First-principles data

h-BN (P63/mmc), interstitial Ni by r²SCAN+rVV10 with HSE06 band edges (remark: a lower state may be missing) -> zero-phonon line for electron capture in charge state +1 3.07 eV, Franck–Condon relaxation energy on electron trapping by the +1 charge state 1.00 eV, avg. phonon energy (e⁻ capture at q = +1) 70 meV, classical ΔE_b for nonradiative electron capture at charge +1 1.07 eV, 300 K emission peak width (FWHM) for capture of a CBM electron by the +1 charge state 0.67 eV
wurtzite gallium nitride (P6₃mc, #186), copper-for-gallium substitution (CuGa) by DD-RSH-CAM (remark: this method missed its lab check on levels) -> zero-phonon line for electron capture in charge state 0 2.51 eV, Franck–Condon relaxation energy on electron trapping by the 0 charge state 0.64 eV, avg. phonon energy (e⁻ capture at q = 0) 52 meV, lower bound on the Huang–Rhys factor S for electron capture in charge state 0 12.4, classical ΔE_b for nonradiative electron capture at charge 0 1.35 eV, peak photon energy emitted if electron capture by the 0 charge state is radiative 1.87 eV
B-tantalum pentoxide (C2/c, #15), lead-for-tantalum substitution (PbTa) by r²SCAN with HSE06 band edges + a polaron self-interaction correction (remark: a charge may not be stable; this method missed its lab check on levels) -> zero-phonon line for electron capture in charge state 0 3.78 eV, Franck–Condon relaxation energy on electron trapping by the 0 charge state 1.26 eV, avg. phonon energy (e⁻ capture at q = 0) 51 meV, lower bound on the Huang–Rhys factor S for electron capture in charge state 0 24.9, classical ΔE_b for nonradiative electron capture at charge 0 1.26 eV, 300 K emission peak width (FWHM) for capture of a CBM electron by the 0 charge state 0.69 eV
diamond (carbon), copper interstitial (Cuᵢ) by r²SCAN with HSE06 band edges (remark: a lower state may be missing) -> zero-phonon energy for hole capture at a centre of charge 0 3.17 eV, structural relaxation energy after a defect of charge 0 captures a hole 0.39 eV, average phonon energy for hole capture in charge state 0 70 meV, classical hole capture barrier from the configuration coordinate diagram (initial charge 0) 4.94 eV, FWHM at 300 K of the luminescence from hole capture by a centre of charge 0 0.42 eV